RbK2Tl3I6 [C2/m] by TPSS → energy of mixing from RbTlI2 and KTlI2 in the R-3m structure 0.813 meV/atom